| compound | symmetry | case | theory | remark | result |
|---|---|---|---|---|---|
| amorphous SiOCN network in which 11% of the atoms are hydrogen (simulation cell Si40O40N18C10H14) | - | reaction Si-N + H2S → Si-SH + H-N of one molecule with one Si-N bond, at one 1.74 Å bond picked for a low transition state, with the attacked Si bonded to 1 O, 1 N and 2 C, and the leaving N to 1 H and 2 Si at angles of 113° and 121° to the bond | PBE0-D3(BJ) on r2SCAN+rVV10 geometries | the same calculation in r2SCAN+rVV10 missed its lab check on reaction energies; the glass is a bond-switching model; the attacked bond doesn't fully break | energy of reaction from the separated gas molecule and glass, negative when energetically favored 0.11 eV |
| bare monoclinic HfO2(-111) | - | surface O atom (bonded to 3 Hf, and to Hf of the adsorbate; 1.3 Å below the adsorbate-free surface's top heavy atom) beside the adsorbed product of the step Hf(NMe2)3* → Hf(NMe2)2* + NMe2* (earlier: Hf(NMe2)4 dissociates at its bond to NMe2), coverage 0.76 per nm² | HSE06 ΔSCF on r2SCAN+rVV10 geometries | its lab check passed, but had no case like this; the product may have lower forms | O 1s core-level binding energy (CLBE, from the surface's pre-adsorption vacuum level, aligned to one measured peak) 535.14 eV; O 1s binding energy shift relative to the substrate peak -0.34 eV |
| α-Al2O3 | - | ruthenium dopant on an aluminum site (Ru_{Al}), charge -2, spin 1/2, about C1 symmetry, nucleus: Ru with 6 O at 2.10 to 2.30 Å, part of the defect and with the most spin | DD-PBE0 on HSE06 geometries | transition-metal guests' couplings missed their lab check; this charge is never the stable one; the orbital term is left out, and may be large | ¹⁰¹Ru Fermi-contact hyperfine parameter 67.9 MHz; b(¹⁰¹Ru) [A∥ = a + 2b] -36.0 MHz |
| rutile GeO2 | - | cadmium dopant on a germanium site (Cd_{Ge}), charge -1, spin 1/2, about D2h symmetry, nucleus: O with 2 Ge at 1.83 to 1.85 Å and 1 Cd at 2.07 Å, 2.07 Å from the atom with the most spin, mean of 4 alike | DD-PBE0 on HSE06 geometries | - | isotropic hyperfine parameter a for ¹⁷O -42.0 MHz; uniaxial hyperfine constant b of the oxygen-17 nucleus (A∥ = a + 2b) -30.9 MHz; ¹⁷O quadrupole coupling constant 8.47 MHz; Voronoi spin population of the atom 0.179 electrons |
| β-Ga2O3 | - | vacancy–sulfur complex (V_{Ga}–S_{O}), Ga site: 4-fold O coordination, mean distance 1.84 Å, O site: 3-fold Ga coordination, mean distance 1.87 Å, net moment 1 μB (q = 0) and 0 μB (q = -1) | HISS | the same atoms are lower as another defect; the host also self-traps holes; such barriers missed their lab check, and real ones can be far lower | ΔE_b for h⁺ capture (Marcus), initial charge state -1 0.85 eV |
| V_O with added N near the a-Al2O3/a-InGa3Zn2O8 interface | - | depth in a-InGa3Zn2O8 = 4.9 Å, relative to interface 1 | r²SCAN | one site in one model; the glass itself may hold the carrier; the defect moves or rebonds away from this site; a lower electronic state wasn't relaxed; a nearby site is lower; a lower state of another sort isn't counted; includes a wider rearrangement of the stack; its depth differs with its charge; the same calculation in HSE06 missed its lab check | (+5/+3) charge transition level above the a-InGa3Zn2O8 VBM 0.15 eV |
| SiH3N(CH3)2 adsorbate on RuSi(110) in the CsCl structure, terminated by both Ru and Si, carrying 7.2 preadsorbed Cl per nm² | - | surface cell area 0.97 nm² | rev-vdW-DF2 | the surface itself rearranges; the layer rearranges into a higher form than its reference, and a lower one may exist | Bader charge on the adsorbate (net) 0.33 e; ΔΦ_ads -0.66 eV; upper end of the adsorbate's harmonic vibrational spectrum 3015 1/cm |
| aqueous-phase scission of the aluminum–nitrogen bond in Al(NH2)2(NH3)-NHAl(NH2)2(NH3) (a molecular model for AlN) by the F⁻ ion | - | pathway with the entering group first bound to the metal, at 1 M etchant with 3 more explicit waters | B3LYP-D4/C-PCM | this method missed its lab check; the metal has fewer neighbors than in many solids, so may react far more easily than its film; the metal may hold too few waters; ωB97M-V's barriers on metals are below measured ones; forms with a further bridge, which can be much lower, were left out | Gibbs free energy rise ΔG (25 °C, between the two barrier-defining points of ωB97M-V) 55.5 kJ mol⁻¹ |
| Pt | Fm-3m, cubic | V substituting for Pt at the (111) coherent twin boundary | r²SCAN | not checked against measurements; the reference site may not be converged | segregation energy at the site closest to the fault plane (negative = bound) -0.015 eV; minimum segregation energy among sites near the fault, negative if attractive -0.030 eV |
| the aqueous oxidation of the Si-H bond of Si-H on the dimer of a nine-atom cage cut from Si(100) and capped with H (a cluster model of silicon) by H2O2 with F⁻ | - | 3 further explicit waters, etchant at 1 mol/L, its parts already together, multistep oxidation | ωB97M-V/SMD//B3LYP-D4 | this method missed its lab check | electronic part (gas phase) of the Gibbs activation barrier at 25 °C 1.3 kJ mol⁻¹; continuum solvation contribution to the Gibbs energy of activation at 25 °C 85.8 kJ mol⁻¹; ΔZPE term of the free-energy barrier ΔG‡ at 25 °C -8.7 kJ mol⁻¹; thermal correction to ΔH‡ at 25 °C (ZPE not included) 1.8 kJ mol⁻¹; -TΔS term in the Gibbs free energy barrier at 25 °C 50.7 kJ mol⁻¹ |
| reaction of aqueous HF2⁻ with the B(NH2)2–NHB(NH2)2 cluster (BN model) breaking the B–N bond | - | 3 additional explicit water molecules, 1 M etchant, associative mechanism | ωB97M-V/C-PCM//B3LYP-D4 | this method missed its lab check | G(product complex) − G(separated reactants) at 25 °C -4.9 kJ mol⁻¹ |
| BN | F-43m, cubic | vanadium dopant on a boron site, charge -1, spin 3/2, about C3v symmetry, nucleus: N with 4 B at 1.53 to 1.57 Å, 4.03 Å from the atom with the most spin, mean of 3 alike | r2SCAN on HSE06 geometries | in a test radical the isotropic part was over 25% off the all-electron value | ¹⁴N isotropic hyperfine coupling constant 4.82 MHz; nitrogen-14 anisotropic hyperfine parameter (A∥ − a)/2 0.15 MHz |
| amorphous In-Ga-O with In:Ga = 3:1 | - | O atom (bonded to 4 In; 2.83 Å from the defect) at interstitial H (charge -1; as a hydroxyl; nearest metals Ga at 2.3 Å, In at 2.7 Å, In at 2.8 Å, In at 2.9 Å and In at 3.1 Å) | r²SCAN | such values missed their lab check; a learned potential made the glass; metals trap two of the electrons, and in HSE06 such forms are almost never as stable as charge +1; includes a lasting rearrangement of the glass | ¹⁷O QCC (C_Q) 2.47 MHz; asymmetry parameter η of the electric field gradient tensor 0.66 |
| the third transition state in the aqueous cleavage of the Si-N bond of Si(NH2)3-NH2 (a cluster model of silicon nitride) by OH⁻ | - | 6 further explicit waters, etchant at 1 mol/L, associative path; at this point: Si-N breaks and H transfer | B3LYP-D4/C-PCM | - | interatomic distance r(Si-N) for the bond to the departing group 2.445 Å; magnitude of the imaginary frequency ν‡ 154 1/cm |
| alpha-quartz SiO2 | P3221, trigonal | lithium–germanium complex (Li_{i}–Ge_{Si}), global-minimum configuration found for each charge state | HSE | not checked against measurements | defect relaxation volume in charge state +1 at E_F = E_VBM 5.5 Å³; relaxation volume for q = +1, E_F at the CBM 22.3 Å³; biaxial strain coefficient of the formation energy ((001) plane, tensile strain positive) in charge state +1, Fermi energy at the valence-band maximum -28 meV/%; dE_f/dε for uniaxial stress ∥ [100] (ε > 0 in tension, q = +1, E_F = E_VBM, min. over orientations) -22 meV/%; max ∂E_form/∂ε for [100] uniaxial stress, tension positive, maximum taken over orientations, charge state q = +1, ε_F = VBM -2 meV/% |
| Al(CH3)3 on Rh(111) in the presence of preadsorbed acac (1.3 ligands/nm²) | - | 1.57 nm² cell, acac: acetylacetonate | r2SCAN+rVV10//rev-vdW-DF2 | the same calculation in rev-vdW-DF2 missed its lab check on clean surfaces; the slab's lower magnetic state isn't used; the clean surface's cell may differ in width | adsorption energy relative to that on the clean surface (positive = destabilized) 0.07 eV |
| bare (100)-oriented MgO surface | - | ordered monolayer of the phosphonic acid C6H7O3P (R-PO(OH)2 → RPO3H* + H*, R = phenyl, H* on a surface anion), 3.25 × 10¹⁴ molecules/cm², 2 per cell | rev-vdW-DF2 | this kind of calculation missed its lab check; such tilts were far too large | average tail tilt angle from the surface normal 39 deg |
| HfSiO4 | I41/amd, tetragonal | cobalt dopant on a hafnium site (Co_{Hf}), spin-polarized, total moment 3 μB at charge state -2 and 2 μB at charge state -3 | HSE | the host itself traps this carrier about as well | triple acceptor level (2-/3-) above E_v 7.14 eV; triple acceptor level (2-/3-) below E_c 0.10 eV |
| α-In2Se3-type monolayer In2SeTe2 (Te-In-Se-In-Te, bottom to top) | - | AbCaB stacking (octahedral metals, centred middle anion), cell fixed to the polar form | r2SCAN+rVV10 | not checked against measurements | energy difference ΔE with respect to the polar phase 341.90 meV per 5-atom cell |
| bare (100)-oriented TiC surface | - | ordered monolayer of the amine C8H19N (R-NH2 → RNH2*, R = octyl) | optB88-vdW on rev-vdW-DF2 geometries | not checked against measurements; a small difference, which magnifies errors | reaction energy per additional molecule as coverage goes from 3.57 to 4.29 nm⁻² (negative if favourable) -1.5 eV; reaction energy per additional molecule as coverage goes from 4.29 to 5.36 nm⁻² (negative if favourable) -1.5 eV |
| A-type La2O3 | - | vacancy–aluminum complex (V_{O}–Al_{La}), charge -1, spin 1/2, on the O site with 4 La at a mean 2.39 Å, about Cs symmetry, nucleus: La with 6 O at 2.38 to 2.84 Å, with the most spin, mean of 2 alike | HSE | hardly checked against measurements for such a metal; the orbital term is left out, and may be large; the isotropic part lacks core polarization | smallest-magnitude principal value of the ¹³⁹La hyperfine tensor 57.1 MHz; ¹³⁹La A-tensor principal component (intermediate in magnitude) 60.2 MHz; largest-magnitude principal value of the ¹³⁹La hyperfine tensor 101 MHz |
| SiCl4 adsorbed on Ni/Si-terminated NiSi(111) precovered with 7.8 Ni per nm² | - | 1.16 nm² cell | r2SCAN+rVV10//rev-vdW-DF2 | the same calculation in rev-vdW-DF2 missed its lab check on clean surfaces | adsorption energy E_ads (negative = bound) -1.12 eV |
| near-interfacial Si-site C in the SiO2/4H-SiC(1-100) system | - | 4H-SiC side of interface 2, 0.3 Å deep, C_3O_1 site | TASK | one site in one model; one charge is only metastable; the same calculation in HSE06 missed its lab check | position of the 0/-2 charge transition level relative to the valence-band maximum of 4H-SiC 3.09 eV; position of the -1/-2 charge transition level relative to the valence-band maximum of 4H-SiC 3.24 eV |
| Ni at the coincidence interface of Rh(111) with N-terminated wurtzite AlN(000-1) | - | one solute atom per 0.75 nm², matched at 4:3 surface cells, rotated by 30°, AlN strained by -0.1% and -0.1% | r²SCAN | this method missed its lab check; an idealized interface, with no sites tried inside the AlN | Rice-Wang embrittlement energy per solute atom, signed negative for embrittlers and positive for cohesion enhancers, solute ending up on the Rh fracture surface 0.14 eV; work of separation with solute minus that without, per area (solute on the Rh side of the fracture) 0.03 J/m^2 |
| cubic Y2O3 | - | hydrogen–hydrogen complex (H_{i}–H_{i}), charge -1, spin 1/2, about C3 symmetry, nucleus: Y with 6 O at 2.29 Å and 1 H at 2.49 Å, 2.49 Å from the atom with the most spin | DD-PBE0 on HSE06 geometries | this charge is never the stable one | Voronoi spin population of the atom 0.001 electrons |
| SiFI3* → SiFI2* + I* on Co/Si-terminated CoSi2(110) | - | - | RPBE//rev-vdW-DF2 | the reactant is unbound in this method, so this means little | activation energy from the adsorbed reactant 0.27 eV |
| oxygen vacancy near the interface of germanium (001) with Al2O3 | - | in a-Al2O3 at a distance of 6.0 Å from interface 1, where the upper Ge(001) surface meets Al2O3, at a position bonded to 3 Al | TASK | one site in one model; includes a wider rearrangement of the stack; not converged with the cell's size; a lower structure may be missing; the same calculation in HSE06 missed its lab check | effective correlation energy U_eff at charge state +1 -2.37 eV |
| Ge dangling bond (backed by two O and one Ge) with P in place of the Ge near the interface of GeO2 on Ge(001) (model 2) | - | depth in a-GeO2 = 1.2 Å, relative to interface 1 | HISS | one site in one model; shallow levels aren't counted; the defect moves or rebonds away from this site; its depth differs with its charge | equilibrium charge state at E_F = E_VBM of Ge 2 e; stable defect charge at the n-type limit of the Ge gap (E_F = E_CBM) 0.00 e |
| elementary step CH3CH* → CH3C* + H* on D0₂₃-type ZrAl3(110) with Al termination | - | - | optB88-vdW//rev-vdW-DF2 | the same calculation in rev-vdW-DF2 missed its lab check | activation energy from the adsorbed reactant 1.18 eV |
| the aqueous equilibrium [V(H2O)6]³⁺ + HPO4²⁻ ⇌ [V(H2PO4)(OH)(H2O)4]⁺ + H2O | - | ligand, in any protonation state: phosphate | ωB97M-V/SMD//B3LYP-D4 with no outer waters | this method missed its lab check; the method's mean absolute error on like measurements is 9.3 log units | binding constant expressed as log10 K at 25 °C 26.1; Δ_rG° at 25 °C -149.2 kJ mol⁻¹ |
| organosilicate glass (SiCOH) in porous form (methyl:Si = 2:3, cell formula Si27C18O45H54) | - | reaction Si-O + H2S → Si-SH + H-O of one molecule with one Si-O bond, product structure, for one Si–O bond (1.63 Å, Si–O–Si angle 144°) chosen for a low-lying TS, with 3 O and 1 C around the attacked Si and 2 Si around the leaving O | r2SCAN+rVV10 | the glass is a bond-switching model | QTAIM charge of the attacked Si center 3.02 e; net Bader charge on the departing O -1.48 e; q_Bader(S of the molecule) -0.64 e; net Bader charge on the transferring H 0.63 e |
| amorphous In-Zn oxide (In:Zn = 2:1) | - | In atom (bonded to 5 O; 2.88 Å from the defect) at an O vacancy holding two H (charge +2; as one H on metal and a hydroxyl; the missing O was bonded to 4 In; nearest metals In at 1.9 Å, In at 2.0 Å, In at 2.4 Å, In at 2.6 Å and In at 3.3 Å) | LAK on r2SCAN geometries | such values missed their lab check, which had only other elements; a learned potential made the glass; includes a lasting rearrangement of the glass; the sign means little, as η is near 1 | C_Q (e²qQ/h) of ¹¹⁵In 100 MHz |